First-principles data

crystal & space group & method & remark & energy of mixing from Li2ZnSiSe2Te2 and Li2ZnSiS2Te2 in the C2 structure [meV/atom] \\
\hline
Li2 S1 Se1 Si1 Te2 Zn1 & P1 & DFT-LDA & doubtful: it includes the strain energy of another functional's geometry & 1.466 \\